{"formula": "Bi2VTi4", "sg": "I4/mcm, #140", "xc": "DFT-HSE06", "calculated band gap [eV]": 0.00}
{"formula": "Al3PtTi2", "sg": "Cmmm, #65", "xc": "DFT-r2SCAN", "lattice constant a [Å]": 3.810, "lattice constant b [Å]": 12.05, "lattice constant c [Å]": 4.010}
{"formula": "Ni2MgP2", "sg": "I4/mmm, #139", "case": "Ni-site Fe, 1 out of 10", "xc": "MS-PBEl", "remark": "doubtful: it includes the strain energy of another functional's geometry", "substitution energy [eV]": 0.22}
{"formula": "Sn2Ni3Sb(100) surface", "sg": "Cmcm, #63", "case": "slab thickness = 17.7 Å", "xc": "HISS", "work function [eV]": 4.72}
{"formula": "Ni4Pt2Co2SiGe3", "sg": "I4mm, #107", "xc": "DFT-r2SCAN", "volume [Å³ per atom]": 12.6}
{"formula": "PtIrYSi2", "sg": "P4/nmm, #129", "xc": "DFT-r2SCAN", "lattice constant a [Å]": 4.108, "lattice constant c [Å]": 9.939}
{"formula": "SrGaAlSe4", "sg": "P4/nbm", "case": "(101) surface, 12.0 Å film", "xc": "HSE12", "calculated band gap [eV]": 3.17}
{"formula": "VMo3Se4Te4", "sg": "P3m1, #156", "case": "Te-site S (site 4 of 4), doped with 8.33% sulfur", "xc": "r2SCAN+rVV10", "lattice constant a [Å]": 3.415, "lattice constant c [Å]": 27.05, "mean distance from the doped site to its 3 nearest neighbours [Å]": 2.410, "change in volume per atom [%]": -1.100}
{"formula": "B20 NiSi", "sg": "P2_13, #198", "case": "Si-site Sn, doped with 25% tin", "xc": "WC", "density of states within about 0.4 eV of the Fermi level [states/eV per atom]": 0.431}
{"formula": "Fe3As(10-10) surface", "sg": "P6_3/mmc, #194", "case": "slab thickness = 13.0 Å", "xc": "DFT-r2SCAN", "remark": "doubtful", "work function [eV]": 4.54}
{"formula": "Ta4CoP", "sg": "P4/mcc", "xc": "DFT-r2SCAN", "volume [Å³ per atom]": 15.4}
{"formula": "Cs2CuMnCl6", "sg": "I4/mmm", "case": "(100) surface, 10.8 Å film", "xc": "r2SCAN+rVV10", "ionization potential [eV]": 5.77}